First-principles data

crystal & space group & method & result \\
\hline
BaPdRuO6 & No. 149 & DFT (r2SCAN) & main component Vzz of the EFG tensor at Ba -8.48 ×10²¹ V/m²; barium electric field gradient (EFG) asymmetry parameter 0.26; abs(CQ) for Ba 48.4 MHz; highest-frequency Ba NQR line 24.5 MHz; main component Vzz of the EFG tensor at Ru 6.12 ×10²¹ V/m²; ruthenium electric field gradient (EFG) asymmetry parameter 0.76 \\
Rb3Ac2US6 & No. 12 & r2SCAN+rVV10 & effective valence band density of states (300 K) 1.6e+21 cm^-3; valence-band separation Ev1 − Ev2 within the VBM spin channel 0.00 eV; absolute VBM↑–VBM↓ separation 2.74 eV \\